Calculated properties

mBEEF run on AcZnPO [P4/nmm], (100) surface, 6.1 Å film finished: electron affinity = 2.88 eV
SCAN+rVV10 run on BeCu₂Br₄ [I4̄2m, no. 121], (100)-oriented surface, film 8.4 angstroms in thickness finished: valence band maximum below the vacuum level = 5.80 eV